Simulation summary

[HSE] InCd₂LiTe₃Se (#8): energy of formation = -0.73 eV per atom
[PET-OMAD-S (machine-learned potential)] In₅P₃Sb₂ (#44): shear modulus (Hill average) = 24.03 GPa, Young's modulus (Hill average) = 62.59 GPa, Poisson's ratio (Hill average) = 0.302, Vickers hardness (empirical estimate) = 3.629 GPa, longitudinal speed of sound in a polycrystal = 4.010 km/s, transverse speed of sound in a polycrystal = 2.135 km/s
[GGA-PBEsol] MgInAlO4 (R3m): elastic constant C13 = 115.3 GPa, elastic constant C33 = 268.0 GPa, elastic constant C44 = 70.03 GPa, Poisson's ratio (Hill average) = 0.323, longitudinal speed of sound in a polycrystal = 7.261 km/s, transverse speed of sound in a polycrystal = 3.714 km/s
[HSE] Al₃NP₂ (#156), 20 GPa: volume = 14.6 Å³ per atom